Calculated properties

At the DFT-PBEsol level, Ag$_{7}$Pb$_{3}$ (space group C2/m) (at 2.5 GPa) shows a volume of 19 Å3/atom. According to r2SCAN+SOC, Fr3HI2 (space group P-3m1) has a volume of 52 Å3/atom. According to r2SCAN+D3(BJ), TiZrS2Se2 (space group P-3m1) has a volume of 22 Å3/atom. At the DFT-PBEsol level, Pt$_{2}$NiGe (space group Fmmm) shows a volume of 14 Å3/atom. According to PET-OMat-S (machine-learned potential), HfFeCoIn (space group F-43m) has a volume of 15 Å3/atom. According to DFT-PBEsol, CuPd$_{3}$Au$_{2}$Sn$_{8}$ (space group Pm) has a volume of 21 Å3/atom. At the EAM (force field) level, CoFe$_{2}$Ni$_{5}$ (space group Cmmm) shows a volume of 11 Å3/atom. At the r2SCAN+rVV10 level, TaRh (space group P2$_{1}$/m) shows a volume of 16 Å3/atom.